Simulation summary

| Formula | Space group | Method | Average surface energy of the equilibrium crystal shape from slabs relaxed with a machine-learned potential rather than DFT [J/m2] | Relative area of the predominant {hkl} family on the equilibrium crystal shape (ECS), from MLIP-optimized slabs without DFT reoptimization [%] | Flatness of the Wulff construction from slabs optimized with a machine-learned interatomic potential and not with DFT | Elongation of the equilibrium crystal shape from slabs relaxed with a machine-learned potential rather than DFT | Sphericity Ψ of the Wulff construction from slabs optimized with a machine-learned interatomic potential and not with DFT |
|---|---|---|---|---|---|---|---|
| La₂BaO₄ | Fd3̄m, #227 | a learned potential, on slabs that it relaxed and DFT didn't | 1.01 | 79 | 1 | 1 | 0.96 |
| Sn₅Li₁₃ | P3̄m1, #164 | a learned potential, on slabs that it relaxed and DFT didn't | 0.69 | 38 | 1.109 | 1 | 0.92 |
| Hf₂Ba₃O₇ | I4/mmm, #139 | a learned potential, on slabs that it relaxed and DFT didn't | 1.02 | 46 | 1.69 | 1 | 0.839 |
| Cu4TeS3 | Pmn21 | a learned potential, on slabs that it relaxed and DFT didn't | 0.43 | 23 | 1.066 | 1.01 | 0.96 |